Simulation summary

Ca3AsN (space group Pnma), (001) surface, ending in 2 Ca over Ca, from the bulk band edges by r2SCAN meta-GGA → ionization potential 1.9 eV
SrAgTeF(100) surface (space group P4/nmm), SrAgTeF termination above SrAgTeF, from the bulk band edges by HSE06 hybrid DFT → ionization potential 4.3 eV
CaFe3Ti4O12 (space group Im-3), (211) surface, ending in O over O and O, from the bulk band edges by HSE06 hybrid DFT → ionization potential 6.3 eV
potassium tetrathioarsenate(011) surface (space group Pnma), S termination above KS, from the bulk band edges by HSE06 hybrid DFT → ionization potential 5.8 eV
tetragonal Na3PS4 (space group P-421c), (001) surface, ending in 2 S over Na, from the bulk band edges by HSE06 hybrid DFT → ionization potential 6.3 eV
yttrium platinum antimonide(100) surface (space group F-43m), a half layer of Pt termination above YSb, from the bulk band edges by HSE06 hybrid DFT → ionization potential 3.9 eV
barium molybdate(VI) (space group C2/m), (001)-oriented surface, BaO<sub>2</sub> (out of BaO<sub>3</sub>) termination above 2 O, from the bulk band edges by r2SCAN meta-GGA → ionization potential 6.6 eV
strontium closo-dodecaborate(11-20) surface (space group P31c), H (out of BH<sub>2</sub>) termination above H (out of BH), H, B (out of BH), BH, B, BH (out of BH<sub>2</sub>) and BH, from the bulk band edges by HSE06 hybrid DFT → ionization potential 8.6 eV